DFT results

According to TASK, C interstitial near the amorphous Al₂O₃/amorphous InGaZn₄O₇ interface (0.1 Å into the amorphous Al2O3 from interface 2, bonded to 2 O + 1 Zn at charge +3, bonded to 1 Ga + 1 O + 1 Zn at charge 0) (remark: one site in one model; one charge is only metastable; the glass itself may hold the carrier; includes a wider rearrangement of the stack; the defect moves or rebonds away from this site; the same calculation in HSE06 missed its lab check) has a transition level above valence band of amorphous InGaZn4O7 (+3/+2) of -0.17 eV. According to HSE, In interstitial near the amorphous HfO₂/amorphous InGaZn₄O₇ interface (6.0 Å into the amorphous HfO2 from interface 1, bonded to 6 O at charge +3, bonded to 1 Hf + 3 O at charge +1) (remark: one site in one model; one charge is only metastable; not converged with the cell's size; this method missed its lab check) has a transition level above valence band of amorphous InGaZn4O7 (+3/+2) of 3.99 eV, a transition level below conduction band of amorphous InGaZn4O7 (+3/+2) of -1.52 eV, a transition level above valence band of amorphous HfO2 (+3/+2) of 3.87 eV, a transition level below conduction band of amorphous HfO2 (+3/+2) of 1.69 eV, a transition level above valence band of amorphous InGaZn4O7 (+2/+1) of 3.35 eV and a transition level below conduction band of amorphous InGaZn4O7 (+2/+1) of -0.87 eV.